intermediate that forms when the F⁻ ion cleaves the Si–O bond of an aqueous Si(OH)3-OSi(OH)F2 cluster representing SiO2, 3 further explicit waters, etchant at 1 mol/L, associative path; at this point: adduct
functional: ωB97M-V/SMD//B3LYP-D4
Si-O Wiberg bond order (bond to the leaving group): 0.52
intrinsic atomic orbital charge on the central Si: 1.91 e
intrinsic atomic orbital charge on the leaving O: -1.04 e
Si-F Wiberg bond order (new bond): 0.47

2nd TS for Si-O cleavage with OH⁻(aq) as the etching species and the Si(OH)2F-OSiH3 cluster standing in for SiO2, 3 further explicit waters, etchant at 1 mol/L, associative path; at this point: Si-O breaks
functional: ωB97M-V/SMD//B3LYP-D4
Si-O Wiberg bond order (bond to the leaving group): 0.20
intrinsic atomic orbital charge on the central Si: 1.94 e
intrinsic atomic orbital charge on the leaving O: -1.04 e

second transition state in the aqueous cleavage of the Si-O bond of Si(OPO(OH)2)(OSiH3)2-OSiH3 (a cluster model of SiO2) by water, 3 further explicit waters, in pure water, associative path; at this point: H transfer
functional: ωB97M-V/SMD//B3LYP-D4
Si-O Wiberg bond order (bond to the leaving group): 0.65
intrinsic atomic orbital charge on the central Si: 1.87 e
intrinsic atomic orbital charge on the leaving O: -0.99 e

the intermediate in the aqueous cleavage of the Si-O bond of SiH2(OH)-OSiH3 (a cluster model of hydrogen silsesquioxane) by water, 3 further explicit waters, in pure water, associative path; at this point: adduct
functional: ωB97M-V/SMD//B3LYP-D4
Si-O Wiberg bond order (bond to the leaving group): 0.44
intrinsic atomic orbital charge on the central Si: 1.36 e
intrinsic atomic orbital charge on the leaving O: -0.98 e

first transition state for cleavage of the Si–O bond in the SiO2 cluster model Si(OSiH3)F2-OSiH3 by H2PO4⁻ in aqueous solution, 3 further explicit waters, etchant at 1 mol/L, associative path; at this point: Si-O forms
functional: ωB97M-V/SMD//B3LYP-D4
Si-O Wiberg bond order (bond to the leaving group): 0.75
intrinsic atomic orbital charge on the central Si: 2.02 e
intrinsic atomic orbital charge on the leaving O: -1.01 e
Si-O Wiberg bond order (forming bond): 0.16

second activated complex formed as H2SO4 splits the silicon–oxygen bond of Si(OSiH3)2F-OSiH3 (a cluster mimicking SiO2) in aqueous solution, 3 further explicit waters, etchant at 1 mol/L, its parts already together, associative path; at this point: H transfer
functional: ωB97M-V/SMD//B3LYP-D4
Si-O Wiberg bond order (bond to the leaving group): 0.47
intrinsic atomic orbital charge on the central Si: 1.92 e
intrinsic atomic orbital charge on the leaving O: -0.89 e

first transition state in the aqueous cleavage of the Si-O bond of Si(OSiH3)(CH3)2-OSiH3 (a cluster model of a low-k organosilicate) by OH⁻, 3 further explicit waters, etchant at 1 mol/L, associative path; at this point: Si-O forms
functional: ωB97M-V/SMD//B3LYP-D4
Si-O Wiberg bond order (bond to the leaving group): 0.70
intrinsic atomic orbital charge on the central Si: 1.68 e
intrinsic atomic orbital charge on the leaving O: -1.00 e
Si-O Wiberg bond order (forming bond): 0.16

fourth transition state in the aqueous cleavage of the Si-O bond of SiF3-OSi(OH)3 (a cluster model of SiO2) by HF2⁻ with NH4⁺, 3 further explicit waters, etchant at 1 mol/L, its parts already together, associative path; at this point: Si-O breaks
functional: ωB97M-V/SMD//B3LYP-D4
Si-O Wiberg bond order (bond to the leaving group): 0.03
intrinsic atomic orbital charge on the central Si: 2.09 e
intrinsic atomic orbital charge on the leaving O: -0.92 e

second transition state in the aqueous cleavage of the Si-O bond of Si(OH)3-OB(OH)3⁻ (a cluster model of borosilicate glass) by F⁻, 3 further explicit waters, etchant at 1 mol/L, associative path; at this point: H transfer
functional: ωB97M-V/SMD//B3LYP-D4
remark: continuum solvation is poor at so high a charge
Si-O Wiberg bond order (bond to the leaving group): 0.44
intrinsic atomic orbital charge on the central Si: 1.90 e
intrinsic atomic orbital charge on the leaving O: -0.81 e

the first transition state in the aqueous cleavage of the Si-O bond of Si(CH3)3-OSi(OH)3 (a cluster model of a silylated oxide or low-k film) by HF with acetic acid, 3 further explicit waters, etchant at 1 mol/L, its parts already together, associative path; at this point: Si-F forms and 2 H transfers
functional: ωB97M-V/SMD//B3LYP-D4
Si-O Wiberg bond order (bond to the leaving group): 0.43
intrinsic atomic orbital charge on the central Si: 1.54 e
intrinsic atomic orbital charge on the leaving O: -1.01 e
Si-F Wiberg bond order (forming bond): 0.32

the first intermediate in the aqueous cleavage of the Si-O bond of Si(OH)2F-OSi(OH)3 (a cluster model of SiO2) by water (helped by H3PO4), 3 further explicit waters, etchant at 1 mol/L, associative path; at this point: adduct
functional: ωB97M-V/SMD//B3LYP-D4
Si-O Wiberg bond order (bond to the leaving group): 0.68
intrinsic atomic orbital charge on the central Si: 1.94 e
intrinsic atomic orbital charge on the leaving O: -1.02 e

2nd TS for Si-O cleavage with HF2⁻(aq) as the etching species and the Si(OH)F2-OSiH3 cluster standing in for SiO2, no further explicit waters, etchant at 1 mol/L, associative path; at this point: Si-O breaks and H transfer
functional: ωB97M-V/SMD//B3LYP-D4
Si-O Wiberg bond order (bond to the leaving group): 0.22
intrinsic atomic orbital charge on the central Si: 2.06 e
intrinsic atomic orbital charge on the leaving O: -0.90 e